First-principles data

* Zr8SiCN6 in C2/m: PBEsol (remark: doubtful: the cell and its end members may not have kept one structure) mixing enthalpy with respect to P2/m Zr4CN3 and P2/m Zr4SiN3 46.60 meV/atom